Computed values

formula & symmetry & case & method & calculated bandgap [eV] & experiment \\
\hline
Al5P3AsSb & R3m, No. 160 & (11-20) surface, 4.0 Å thick layer & HSE & 2.6 & - \\
Sc4FeAl3 & P4/mmm, No. 123 & - & mBEEF & 0.0 & - \\
Rb2NiH4 & - & slab model of the (100) surface, thickness: approx. 9 Å, indexing: ordered cell, substitution: F for outermost H & HSE12 & 4.1 & - \\
RbLiZnO2 & I-4m2, No. 119 & (100) surface, 7.0 Å thick layer & r2SCAN+D3(BJ) & 2.4 & - \\
PuTe & Fm-3m, No. 225 & (110) surface, 4.3 Å thick layer & GGA-PBEsol & 0.0 & - \\
Cs2MgSnS4 & I-42m, No. 121 & - & r2SCAN+rVV10 & 2.9 & - \\
SrPtGe3 & I4mm & (100) surface, 9.0 Å film & r2SCAN+rVV10 & 0.0 & bulk SrPtGe3 (BaNiSn3 type, I4mm): band gap 0 eV (a metal, no gap) \\
NbPd & P4/mmm, No. 123 & - & HSE & 0.0 & - \\
Pt2CuAgBi4 & P2/m, No. 10 & - & GGA-PBEsol & 0.0 & - \\
Y2MnAsO8 & I-4m2, No. 119 & - & HSE & 3.2 & - \\
Ba3Au & - & slab model of the (11-20) surface, approximately 14 Å thick, with Ag on the outermost Au sites & BEEF-vdW & 0.0 & - \\
Ba2Pd6AlSb & R-3m, No. 166 & - & r²SCAN & 0.0 & - \\
YCu4P2 & P4_2/mnm, No. 136 & (001) surface, 9.4 Å thick layer & optB86b-vdW & 0.0 & - \\
Zr5C2N3 & I4/mmm & (110) surface, 9.2 Å film & r2SCAN+rVV10 & 0.0 & - \\
HfAuCuIn & - & slab model of the (110) surface, approximately 9 Å thick, with Zn on the outermost Cu sites & vdW-DF3-opt1 & 0.0 & - \\
Pb5S2SeTe2 & C2/m & (010) surface, 6.5 Å film & HSE & 0.6 & - \\
AuCu2Zn & I-4m2 & - & HSEsol & 0.0 & - \\
HT-TiPtGe & Pnma, No. 62 & (010) surface, 7.7 Å thick layer & HSE & 0.0 & - \\
AuSn2Sb & R-3m, No. 166 & - & HISS & 0.0 & - \\
SnSi3Se8 & C2, No. 5 & - & HSE & 2.7 & - \\
Heusler FeCo2Si & - & - & GGA-PBEsol & 0.0 & - \\
TaVFe & P4/nbm, No. 125 & - & GGA-PBEsol & 0.0 & - \\
Zr2AuAg & P4mm & (110) surface, 7.4 Å film & optB88-vdW & 0.0 & - \\
AuCd2GaO4 & Aem2 & - & HSE & 0.0 & - \\